Calculations on AgAsGe₂Se₆ in C2/c with r²SCAN+rVV10 yield a vibrational free energy (50 K) of 24 meV/atom, a vibrational free energy (100 K) of 18 meV/atom, a vibrational free energy (200 K) of -8 meV/atom, a vibrational free energy (298 K) of -45 meV/atom, a vibrational free energy (600 K) of -202 meV/atom and a vibrational free energy (1000 K) of -470 meV/atom.